Q: What does PBEsol+U+V (U and V by linear response) give for Mo2MnO4 in I4_1/amd, No. 141 (element: Mo)?
A: The maximum local magnetic moment (PBEsol+U+V) is 4.09 Bohr magnetons.